{"compound": "Ti₂Zr₂BiSb", "space_group": "Cmcm", "method": "HSE", "remark": "doubtful: the cell and its end members may not have kept one structure", "ΔH_mix relative to TiZrBi (I4/mmm) and TiZrSb (I4/mmm) [meV per atom]": 3.929}